First-principles data

When the (100) surface of stetindite (cerium(IV) silicate) (10.5 Å thick) is calculated with r2SCAN, the γ_surf is 0.78 J/m2.
We ran PBEsol on tetragonal SrSc2In3 (101) (P4/mmm, #123) (3.5 Å thick) and found that its γ_surf is 1.17 J/m2.
We ran MS-B86bl on orthorhombic Pd2Bi (110) (Cmc2_1, #36) (10.1 Å thick) (remark: doubtful: it includes the strain energy of another functional's geometry) and found that its γ_surf is 0.51 J/m2.
We ran SevenNet-l3i5 (machine-learned potential) on tetragonal LaRu2Si2N (100) (I4/mmm, #139) (4.1 Å thick) and found that its γ_surf is 1.55 J/m2.
When trigonal GaAl3P2As2 (11-20) (P3m1, #156) (9.8 Å thick) is calculated with PBEsol+D3 (remark: doubtful: it includes the strain energy of another functional's geometry), the γ_surf is 0.93 J/m2.
We ran r2SCAN+SOC on orthorhombic Hf3Ti2In (010) (Cmmm, #65) (13.2 Å thick) (remark: doubtful: it includes the strain energy of another functional's geometry) and found that its γ_surf is 2.15 J/m2.
We ran MACE-MPA-0 (machine-learned potential) on trigonal PtCu4Ga (11-20) (P-3m1, #164) (8.3 Å thick) and found that its γ_surf is 1.08 J/m2.
When monoclinic Fe3Si4 (010) (C2/m, #12) (5.4 Å thick) is calculated with PBEsol, the γ_surf is 2.19 J/m2.
When the (111) surface of Ti3Ga (Pm-3m) (9.2 Å film) is calculated with PET-MAD-S 1.6 (machine-learned potential), the γ_surf is 2.04 J/m2.
When tetragonal IrNi5Zn4 (101) (P4/mmm, #123) (10.4 Å thick) is calculated with HSE06 (remark: doubtful: it includes the strain energy of another functional's geometry), the γ_surf is 1.91 J/m2.
We ran r2SCAN on trigonal W2RuNi2Si4 (11-20) (P3m1, #156) (5.9 Å thick) and found that its γ_surf is 1.98 J/m2.
When rhombohedral RhPt4 (0001) (R-3m, #166) (11.2 Å thick) is calculated with PBEsol, the γ_surf is 1.73 J/m2.
We ran HSE06 on the (010) surface of Ni2Si (Pmmn) (5.6 Å film) (remark: doubtful: it includes the strain energy of another functional's geometry) and found that its γ_surf is 2.05 J/m2.
We ran r2SCAN+rVV10 on tetragonal LaCo2P2 (100) (P4/nmm, #129) (6.0 Å thick) (remark: doubtful: it includes the strain energy of another functional's geometry) and found that its γ_surf is 1.55 J/m2.
We ran r2SCAN on trigonal CdZn2S2Te (11-20) (P3m1, #156) (8.1 Å thick) and found that its γ_surf is 0.32 J/m2.
We ran EAM (force field) on orthorhombic TiW3 (010) (Immm, #71) (4.4 Å thick) and found that its γ_surf is 2.13 J/m2.
When orthorhombic ZrCoSi (001) (Pnma, #62) (7.0 Å thick) is calculated with HSE06 (remark: doubtful: it includes the strain energy of another functional's geometry), the γ_surf is 2.76 J/m2.
We ran r2SCAN+SOC on trigonal Co2AuCuSn4 (11-20) (P-3m1, #164) (10.1 Å thick) (remark: doubtful: it includes the strain energy of another functional's geometry) and found that its γ_surf is 1.19 J/m2.
We ran LDA on the (010) surface of Al2GaPAs2 (Imm2) (17.8 Å film) (remark: doubtful: it includes the strain energy of another functional's geometry) and found that its γ_surf is 0.94 J/m2.
We ran MACE-MPA-0 (machine-learned potential) on orthorhombic ScPdCu (100) (Cmcm, #63) (4.2 Å thick) and found that its γ_surf is 1.26 J/m2.
We ran HSE06 on orthorhombic RbLiO (110) (Pnma, #62) (9.2 Å thick) (remark: doubtful: it includes the strain energy of another functional's geometry) and found that its γ_surf is 0.54 J/m2.
When rhombohedral Ti2GaN (11-20) (R3m, #160) (8.9 Å thick) is calculated with r2SCAN, the γ_surf is 2.22 J/m2.
We ran PET-OMAD-S (machine-learned potential) on tetragonal CaSc4Ga5 (110) (P4/mmm, #123) (7.1 Å thick) and found that its γ_surf is 1.10 J/m2.
When tetragonal Hf2Pt2InSb (110) (I-42d, #122) (8.9 Å thick) is calculated with r2SCAN, the γ_surf is 1.85 J/m2.
When trigonal PtAu2 (11-20) (P-3m1, #164) (4.3 Å thick) is calculated with vdW-DF2 (remark: doubtful: it includes the strain energy of another functional's geometry), the γ_surf is 1.06 J/m2.
We ran SCAN on tetragonal AlB2P2As (100) (I-4m2, #119) (5.2 Å thick) (remark: doubtful: it includes the strain energy of another functional's geometry) and found that its γ_surf is 1.34 J/m2.
When trigonal Zr2Ni4GaSb (10-10) (P-3m1, #164) (7.1 Å thick) is calculated with HSE06 (remark: doubtful: it includes the strain energy of another functional's geometry), the γ_surf is 2.23 J/m2.
We ran r2SCAN on tetragonal Pb3Sn2SeTe4 (001) (I4/mmm, #139) (15.8 Å thick) and found that its γ_surf is 0.23 J/m2.
When the (100) surface of ScMn2Al5 (I4/mmm) (9.8 Å film) is calculated with PET-OMat-S (machine-learned potential), the γ_surf is 1.57 J/m2.
We ran vdW-DF on tetragonal Y4Sc3 (101) (I4/mmm, #139) (3.4 Å thick) (remark: doubtful: it includes the strain energy of another functional's geometry) and found that its γ_surf is 1.21 J/m2.
We ran HSEsol on triclinic Pd13Sn2 (010) (P-1, #2) (11.9 Å thick) (remark: doubtful: it includes the strain energy of another functional's geometry) and found that its γ_surf is 1.77 J/m2.
When trigonal Sc2HfIr2 (11-20) (P-3m1, #164) (8.9 Å thick) is calculated with vdW-DF3-opt2 (remark: doubtful: it includes the strain energy of another functional's geometry), the γ_surf is 1.86 J/m2.